Computed values

## NbAg2Zn3 [P4/mmm]
DFT (r2SCAN) results
formation enthalpy: -0.06 eV/atom

## Mg3Al13 [#38]
DFT (r2SCAN) results
formation enthalpy: 0.02 eV/atom

## SrPdAl [#57]
DFT (r2SCAN) results
formation enthalpy: -0.67 eV/atom

## Cu2CoCl4 [I-42m]
r²SCAN+U results
formation enthalpy: -0.77 eV/atom

## CaYAgAl [#216]
DFT (r2SCAN) results
formation enthalpy: -0.31 eV/atom

## AuCl6F2 [#2]
r²SCAN+rVV10 results
formation enthalpy: -0.49 eV/atom

## Cs2Rb2PuO6 [C2/m]
DFT (r2SCAN) results
formation enthalpy: -1.96 eV/atom

## MgCd2TeO6 [#14]
DFT (r2SCAN) results
formation enthalpy: -1.66 eV/atom

## Fe7Co2 [#164]
DFT (r2SCAN) results
formation enthalpy: -0.11 eV/atom

## TlHP2O7 [#14]
DFT (r2SCAN) results
formation enthalpy: -1.83 eV/atom

## K2Ag2F5 [#12]
DFT (r2SCAN) results
formation enthalpy: -2.02 eV/atom

## NiRu3P4 [#6]
DFT (r2SCAN) results
formation enthalpy: -0.59 eV/atom

## Ba2RhSb [#38]
r²SCAN+rVV10 results
formation enthalpy: -0.74 eV/atom

## Ir2ZnAl [#123]
DFT (r2SCAN) results
formation enthalpy: -0.66 eV/atom

## Ta6Mo5Au [Immm]
DFT (r2SCAN) results
formation enthalpy: -0.18 eV/atom

## Sr2PbMnBr8 [#10]
r²SCAN+U+rVV10 results
formation enthalpy: -1.73 eV/atom

## TlSnF7 [#14]
DFT (r2SCAN) results
formation enthalpy: -2.39 eV/atom

## RbVOF3 [Pbam]
r²SCAN+U results
formation enthalpy: -3.00 eV/atom

## Na2NpPuS4 [#10]
DFT (r2SCAN) results
formation enthalpy: -1.94 eV/atom

## SrPd6Cu6 [#71]
DFT (r2SCAN) results
formation enthalpy: -0.23 eV/atom

## Ca2LaAu2 [#127]
DFT (r2SCAN) results
formation enthalpy: -0.70 eV/atom

## TaCoAl2 [P4/mmm]
DFT (r2SCAN) results
formation enthalpy: -0.42 eV/atom

## MgCdMnF6 [#163]
r²SCAN+U results
formation enthalpy: -3.05 eV/atom

## Ni3CoSe6 [#146]
DFT (r2SCAN) results
formation enthalpy: -0.30 eV/atom